Calculated properties

We ran B2GP-PLYP-D3(BJ)//ωB97X-D3(BJ) on Ni⁻ formation from gaseous Ni(PH3) by electron attachment with loss of neutral PH3 (remark: not checked against measurements; the double hybrid and the other functionals disagree) and found that its thermochemical reaction threshold ΔE(0 K) is 1.04 eV. We ran CCSD(T)//ωB97X-D3(BJ) on dissociative electron attachment to gas-phase IrBr(CO)3 yielding Br⁻ and Ir(CO)3 (remark: not checked against measurements) and found that its thermochemical reaction threshold ΔE(0 K) is 0.28 eV. When the gas-phase DEA reaction IrH2F2 + e⁻ → IrHF2⁻ + H is calculated with CCSD(T)//ωB97X-D3(BJ) (remark: not checked against measurements), the thermochemical reaction threshold ΔE(0 K) is 0.10 eV. When the gas-phase DI channel e⁻ + SiF2ClI → 2e⁻ + SiFClI⁺ + F is calculated with CCSD(T)//ωB97X-D3(BJ) (remark: not checked against measurements), the thermochemical reaction threshold ΔE(0 K) is 14.44 eV. When the gas-phase dissociative ionization e⁻ + Hf(NMe2)(OMe) → Hf(NMe2)⁺ + OCH3 + 2 e⁻ is calculated with ωB97M-V//ωB97X-D3(BJ) (remark: not checked against measurements), the thermochemical reaction threshold ΔE(0 K) is 10.99 eV. When the gas-phase DEA reaction CHClBr2 + e⁻ → CHClBr⁻ + Br is calculated with ωB97M-V//ωB97X-D3(BJ) (remark: not checked against measurements), the thermochemical reaction threshold ΔE(0 K) is 0.93 eV. When the gas-phase dissociative electron attachment e⁻ + BMe(OiPr) → BMe + OiPr⁻ is calculated with r2SCAN-D4//ωB97X-D3(BJ) (remark: not checked against measurements), the thermochemical reaction threshold ΔE(0 K) is 3.29 eV. We ran CCSD(T)//ωB97X-D3(BJ) on the gas-phase dissociative ionization e⁻ + HfCl(OMe)2 → HfCl(OMe)⁺ + OCH3 + 2 e⁻ (remark: not checked against measurements) and found that its thermochemical reaction threshold ΔE(0 K) is 12.00 eV. When the gas-phase ion-pair formation e⁻ + BHMe2 → BMe2⁺ + H⁻ + e⁻ is calculated with CCSD(T)//ωB97X-D3(BJ) (remark: not checked against measurements), the thermochemical reaction threshold ΔE(0 K) is 9.77 eV. When the gas-phase reaction e + MoFCl3 → MoFCl2 + Cl⁺ + 2e is calculated with ωB97M-V//ωB97X-D3(BJ) (remark: not checked against measurements), the thermochemical reaction threshold ΔE(0 K) is 16.28 eV. We ran PBE0-D3(BJ)//ωB97X-D3(BJ) on electron-impact ion-pair formation from gas-phase SbO(OH) yielding SbO⁺ and OH⁻ (remark: not checked against measurements) and found that its thermochemical reaction threshold ΔE(0 K) is 10.20 eV. When the gas-phase dissociative electron attachment e⁻ + GaCl2(SMe) → GaCl(SMe) + Cl⁻ is calculated with r2SCAN-D4//ωB97X-D3(BJ) (remark: not checked against measurements), the thermochemical reaction threshold ΔE(0 K) is 0.61 eV. When the gas-phase dissociative ionization e⁻ + ZrCl3(NHtBu) → ZrCl2(NHtBu)⁺ (rearranged) + Cl + 2 e⁻ is calculated with B2GP-PLYP-D3(BJ)//ωB97X-D3(BJ) (remark: not checked against measurements), the thermochemical reaction threshold ΔE(0 K) is 11.60 eV. We ran PBE0-D3(BJ)//ωB97X-D3(BJ) on the gas-phase dissociative ionization e⁻ + YHEt2 → YHEt + C2H5⁺ + 2 e⁻ (remark: not checked against measurements) and found that its thermochemical reaction threshold ΔE(0 K) is 10.88 eV. When the gas-phase dissociative electron attachment e⁻ + ZrMeCl2 → ZrMeCl + Cl⁻ is calculated with CCSD(T)//ωB97X-D3(BJ) (remark: not checked against measurements; a ground state's spin is unsure), the thermochemical reaction threshold ΔE(0 K) is 1.91 eV. We ran r2SCAN-D4//ωB97X-D3(BJ) on H atom elimination from gaseous CH2=NH upon electron capture to leave the HCNH⁻ anion (parent molecule: methanimine) (remark: not checked against measurements) and found that its thermochemical reaction threshold ΔE(0 K) is 3.67 eV. When the gas-phase dissociative electron attachment e⁻ + 1,3-C4F6 → CF2CFCFCF⁻ + F (parent molecule: hexafluoro-1,3-butadiene) is calculated with PBE0-D3(BJ)//ωB97X-D3(BJ) (remark: not checked against measurements), the thermochemical reaction threshold ΔE(0 K) is 2.95 eV. When electron-induced heterolytic cleavage of gas-phase ReH into the Re cation and the H anion is calculated with CCSD(T)//ωB97X-D3(BJ) (remark: not checked against measurements), the thermochemical reaction threshold ΔE(0 K) is 9.01 eV. We ran r2SCAN-D4//ωB97X-D3(BJ) on the gas-phase DEA reaction SiCl3I + e⁻ → SiCl2I⁻ + Cl (remark: not checked against measurements) and found that its thermochemical reaction threshold ΔE(0 K) is 1.55 eV. We ran B2GP-PLYP-D3(BJ)//ωB97X-D3(BJ) on the gas-phase dissociative ionization e⁻ + InH(NMe2)2 → InH(NMe2)⁺ + NMe2 + 2 e⁻ (remark: not checked against measurements) and found that its thermochemical reaction threshold ΔE(0 K) is 8.94 eV. We ran B2GP-PLYP-D3(BJ)//ωB97X-D3(BJ) on the gas-phase dissociative ionization e⁻ + AlMe(NHtBu) → AlMe⁺ + NHtBu + 2 e⁻ (remark: not checked against measurements) and found that its thermochemical reaction threshold ΔE(0 K) is 10.43 eV. When the gas-phase dissociative ionization e⁻ + ZrCl2(NEt2) → ZrCl2 + NEt2⁺ (rearranged) + 2 e⁻ is calculated with ωB97M-V//ωB97X-D3(BJ) (remark: not checked against measurements), the thermochemical reaction threshold ΔE(0 K) is 9.17 eV. When the gas-phase dissociative electron attachment e⁻ + AlHMeCl → AlHMe + Cl⁻ is calculated with B2GP-PLYP-D3(BJ)//ωB97X-D3(BJ) (remark: not checked against measurements), the thermochemical reaction threshold ΔE(0 K) is 1.66 eV. When the gas-phase dissociative ionization e⁻ + CoH2F → CoH2 + F⁺ + 2 e⁻ is calculated with CCSD(T)//ωB97X-D3(BJ) (remark: not checked against measurements; a large triples correction; a ground state's spin is unsure; a species has a lower, rearranged form), the thermochemical reaction threshold ΔE(0 K) is 20.92 eV. When electron-induced heterolytic cleavage of gas-phase BeCl into the Be cation and the Cl anion is calculated with PBE0-D3(BJ)//ωB97X-D3(BJ) (remark: not checked against measurements), the thermochemical reaction threshold ΔE(0 K) is 9.60 eV. When the gas-phase dissociative ionization e⁻ + SiCl2(SMe) → SiCl(SMe)⁺ + Cl + 2 e⁻ is calculated with CCSD(T)//ωB97X-D3(BJ) (remark: not checked against measurements), the thermochemical reaction threshold ΔE(0 K) is 11.56 eV. We ran r2SCAN-D4//ωB97X-D3(BJ) on the gas-phase dissociative ionization e⁻ + FeCpH(CO) → FeH(CO)⁺ + Cp + 2 e⁻ (remark: not checked against measurements) and found that its thermochemical reaction threshold ΔE(0 K) is 11.63 eV. We ran B2GP-PLYP-D3(BJ)//ωB97X-D3(BJ) on dissociative ionization of gaseous Al(SH)3 to Al(SH)2⁺ + SH + 2e⁻ by electron impact (remark: not checked against measurements) and found that its thermochemical reaction threshold ΔE(0 K) is 11.02 eV. We ran CCSD(T)//ωB97X-D3(BJ) on the gas-phase DEA reaction CF3CH2I + e⁻ → CF3CHI⁻ + H (parent molecule: 1,1,1-trifluoro-2-iodoethane) (remark: not checked against measurements) and found that its thermochemical reaction threshold ΔE(0 K) is 2.23 eV. We ran r2SCAN-D4//ωB97X-D3(BJ) on the gas-phase ion-pair formation e⁻ + CF3C≡CF → CF3CC⁺ (rearranged) + F⁻ + e⁻ (parent molecule: tetrafluoropropyne) (remark: not checked against measurements) and found that its thermochemical reaction threshold ΔE(0 K) is 12.42 eV. When the gas-phase DI channel e⁻ + CF2ICF2I → 2e⁻ + CF2ICF2⁺ + I (parent molecule: tetrafluoro-1,2-diiodoethane) is calculated with ωB97M-V//ωB97X-D3(BJ), the thermochemical reaction threshold ΔE(0 K) is 10.58 eV. When the gas-phase dissociative electron attachment e⁻ + W(iPr)F5 → WF5 + iPr⁻ is calculated with r2SCAN-D4//ωB97X-D3(BJ) (remark: not checked against measurements), the thermochemical reaction threshold ΔE(0 K) is 2.40 eV.